Calculations on Ba<sub>2</sub>Bi<sub>2</sub>Te<sub>5</sub> (P-3m1) with DFT-LDA yield a density of states N(E) averaged over approximately E<sub>F</sub> ± 0.2 eV of 0.987 states/eV per atom.

With PBE+U, we obtain for Rb<sub>2</sub>VI<sub>6</sub>O<sub>18</sub> (P-1) a net magnetic moment μ of 0.04 μ_B/atom.

Calculations on Ta6Cr3Co3C2 (Imm2) with DFT (PBE) yield a largest local spin magnetic moment μ<sub>spin</sub> of 0.010 Bohr magnetons.

Calculations on GaAl<sub>2</sub>N<sub>3</sub> (P-3m1) with DFT (PBE) yield a unit-cell edge length a of 2.927 angstrom, a cell length c of 14.37 angstrom, a density of 5.163 g/cm^3, a nearest-neighbor distance averaged over all atoms of 2.064 angstrom, a min. N–1NN distance of 2.045 angstrom and a longest N–neighbour distance in the first coordination sphere of 2.111 angstrom.

Calculations on Ta2WMoSe8 (P3m1) with PBE+D3(BJ) yield an average volume per atom of 20.5 Å³ per atom.

Calculations on Zr<sub>6</sub>CN<sub>3</sub> (R3) (uniaxial strain ε = +0.75% along [0001]) with DFT (PBE) yield a mean ε<sub>trans</sub> of -0.186 %.

Calculations on HfWO<sub>5</sub> (Pm) (biaxially strained by +1% in the (100) plane) with PET-OMat-S (machine-learned potential) yield an E<sub>strain</sub> of 2.044 meV/atom and a direction-averaged in-plane stress σ<sub>ip</sub> (positive for tension) of 2.298 GPa.

With DFT (PBEsol), we obtain for LaBiFe<sub>2</sub>O<sub>6</sub> (R3) (biaxially strained by -0.8% in the (0001) plane) (remark: doubtful: the cells may be in different spin or electronic states, so their differences needn't come from the stated change) an average volume per atom of 11.3 Å³ per atom.

Calculations on VSn<sub>3</sub>S<sub>7</sub>Se (P3m1) with rev-vdW-DF2 yield a unit-cell edge length a of 3.622 angstrom, a cell length c of 23.39 angstrom, a density of 4.438 g/cm^3, a nearest-neighbor distance averaged over all atoms of 2.553 angstrom, a min. Sn–1NN distance of 2.576 angstrom and a longest Sn–neighbour distance in the first coordination sphere of 2.681 angstrom.

Calculations on In<sub>5</sub>Ga<sub>3</sub>Se<sub>6</sub>S<sub>2</sub> (P3m1) (uniaxial strain ε = -1.6% along [0001]) with PET-MAD-S 1.6+D3(BJ) (machine-learned potential) yield an E<sub>strain</sub> of 0.939 meV/atom and a uniaxial normal stress (compression negative) of -0.727 GPa.

With r2SCAN meta-GGA, we obtain for TiSi<sub>3</sub>O<sub>8</sub> (P3m1) (biaxially strained by +1.5% in the (10-10) plane) an average volume per atom of 18.8 Å³ per atom.

With HSE06@PBE, we obtain for InGaAlP<sub>3</sub> (P3m1) (P3m1 (form 2) before relaxation) a theoretical VBM–CBM gap of 1.69 eV.